Computed values

N12 predicts that CuAl2-type In2Ag has a D(E) averaged from about 0.4 eV below to about 0.4 eV above EF of 0.394 states/eV per atom.
DFT-r2SCAN gives a neutral missing germanium atom in Ba4SiGe (R-3m) (pure-element reservoirs, 24-atom supercell) a ΔEf of 2.0 eV.
DFT-PBEsol predicts that Cd4ZnHgS6 (Cm) has a strong optical absorption onset E_onset at 10 μm⁻¹ of 2.465 eV, a reflectivity R(λ = 589 nm) of 23.06 %, a n at 589 nm of 2.806, an extinction coefficient at 589 nm of 0.321, a n at 193 nm of 1.972 and an extinction coefficient at 193 nm of 1.719.
DFT-HSE06 gives the (010) surface of Ga5AlP4As2 (Cm) (5.8 Å film) a valence band maximum below the vacuum level of 5.9 eV.
DFT-PBEsol predicts that substitutional germanium on the copper site (4-fold site) in Cu4O3 (I4_1/amd) (1 out of 16) (remark: doubtful: it relaxed to a cell whose proportions differ from the given one's by over 8%) has a substitutional energy of -0.9 eV.
r2SCAN+rVV10 gives NiCu3Ru2W2 (Fmmm) a D(E) averaged from about 0.4 eV below to about 0.4 eV above EF of 0.692 states/eV per atom.
DFT-r2SCAN gives the (10-10) surface of La3Sb2S (P-3m1) (7.7 Å film) a γ_surf of 1.2 J m-2.
DFT-r2SCAN gives Si3Ge2C3 (C2) a ΔHf of 0.3 eV per atom.
DFT-HSE06 predicts that AgHfGe2 (101) (P4/nmm) (t_film = 10.7 Å) (remark: doubtful: it includes the strain energy of another functional's geometry) has a γ_surf of 1.5 J m-2.
DFT-PBEsol gives a (10-10) film of Rb2O (rubidium oxide) (~14 Å thick, outermost Rb replaced by Cs) an electron affinity (EA) of 1.6 eV.
DFT-r2SCAN predicts that a neutral missing manganese atom in Al4Cu3Mn (P4/mmm) (pure-element reservoirs, 32-atom supercell) has a ΔEf of 1.2 eV.
PBEsol+DMFT predicts that Y3IrCuNiAl3 (P-6) has a calculated Eg of 0.0 eV.
r2SCAN+D4 predicts that Hg2K2AsSb (11-20) (P3m1) (t_film = 7.0 Å) has a γ_surf of 0.4 J m-2.
DFT-HSE06 predicts that Sn2BaTe3 (001) (C2/c) (t_film = 8.7 Å) has a calculated minimum direct energy gap of 1.529 eV.
DFT-HSE06 gives ReNaF6 (001) (Fm-3m) (t_film = 4.2 Å) (remark: doubtful) a calculated Eg of 1.9 eV.
DFT-r2SCAN gives substitutional selenium on the phosphorus site in La8SbP3Te4 (R-3m) (1 out of 6) a D(E) averaged from about 0.4 eV below to about 0.4 eV above EF of 0.438 states/eV per atom.
DFT-HSE06 gives NbVB2 (I41md) a calculated Eg of 0.0 eV.
BLYP predicts that Lu3Y2LaN6 (C2/m) (remark: doubtful: it includes the strain energy of another functional's geometry) has a formation energy referenced to the C2/m phases of LaY5N6 and LaLu5N6 of 4.508 meV/atom.
DFT-r2SCAN predicts that NiPtRu2 (11-20) (R3m) (t_film = 8.0 Å) has a ⟨dNN⟩ of 2.508 angstrom, a slab thickness d between the centres of the outermost atoms of 6.743 angstrom and a minimum distance between any two atoms of 2.434 angstrom.
DFT-PBEsol predicts that Cu substituting for Ga in Mg2Zn3Ga4 (Fmmm) (1 in 16) has a substitutional energy of 0.0 eV.
PET-OMat-S (machine-learned potential) predicts that ZnPdZrMg (F-43m) has a Hill shear modulus of 40.97 GPa, a VRH Young's modulus of 108.5 GPa, an elastic tensor component C11 of 135.1 GPa, an elastic tensor component C12 of 86.29 GPa, an elastic tensor component C44 of 57.96 GPa and a Hill-averaged Poisson ratio of 0.324.
rSCAN gives Al2Ag2S2TeSe (P1) (remark: doubtful: it includes the strain energy of another functional's geometry) a ΔHf of -0.7 eV per atom.
DFT-PBEsol gives Al2Ga3PAs4 (010) (Cm) (t_film = 6.0 Å) a calculated minimum direct energy gap of 0.454 eV.
DFT-PBEsol gives S substituting for O (site 3 of 4) in Ba2ZnO3 (C2/c) (1 in 12) a substitutional energy of 1.9 eV.